Calculated properties

Interstitial gold diffusion in zinc-blende GaAs (space group F-43m, #216) (charge state +1) was studied in DFT (r2SCAN), where its three-dimensional migration energy equals 0.28 eV.
Au migration by the interstitial mechanism in AlAs (space group F-43m) (zinc-blende, charge -1) was studied in DFT (r2SCAN), where its three-dimensional migration energy equals 0.79 eV.
Within DFT (r2SCAN), aluminum-vacancy-assisted migration of aluminum-site yttrium in wurtzite AlN (space group P6$_{3}$mc, #186) (charge state -3) is found to have an energy barrier for migration within the (0 0 1) plane of 2.86 eV, a max. E$_{TS}$ over solute jumps of 0.65 eV and a 3D migration energy E$_{m}$ (upper bound) of 3.02 eV.
Yttrium vacancy hopping in monoclinic YSb$_{3}$O$_{9}$ (space group P2$_{1}$/m, #11) (ion charge: 3, path: the easiest) was studied in HSE06 on a learned potential's paths, where its migration barrier equals 3.78 eV.